Computed values

| Compound | Space group | Functional | Result |
|---|---|---|---|
| BaSr3Cu4Sb4 | #12 | r²SCAN | mean separation ⟨d⟩ between barium and its 12 closest neighbors 3.512 angstrom; mean separation ⟨d⟩ between strontium and its 12 closest neighbors 3.447 angstrom |
| Ba3CaP4As4 | Cm | GGA-PBEsol | mean separation ⟨d⟩ between barium and its 12 closest neighbors 3.411 angstrom; mean separation ⟨d⟩ between calcium and its 12 closest neighbors 3.341 angstrom |